## Pt3Ti2 (space group Immm, #71)
r2SCAN meta-GGA results
mass density: 14.70 g/cc
mean NN distance: 2.696 Å
lattice constant a: 2.849 Å
cell length b: 3.745 Å
cell length c: 14.42 Å
average of the 12 shortest interatomic distances from the Ti site: 2.799 Å

## Hg2MgS3 (space group Cm, #8), Cm site ordering
HSE06 hybrid DFT results
mass density: 5.806 g/cc
mean NN distance: 2.500 Å
lattice constant a: 7.158 Å
cell length b: 12.40 Å
cell length c: 7.135 Å
∠(a, c) of the conventional cell: 109.5 degrees

## Sn2BAs (space group Cmcm, #63)
r2SCAN meta-GGA results
mass density: 6.502 g/cc
mean NN distance: 2.500 Å
lattice constant a: 3.571 Å
cell length b: 28.51 Å
cell length c: 3.242 Å
avg. 1NN shell distance (Sn site): 3.130 Å

## AgCo (space group P21/m, #11)
GGA-PBEsol results
mass density: 10.06 g/cc
mean NN distance: 2.482 Å
lattice constant a: 2.670 Å
cell length b: 4.025 Å
cell length c: 5.285 Å
∠(a, c) of the conventional cell: 104.2 degrees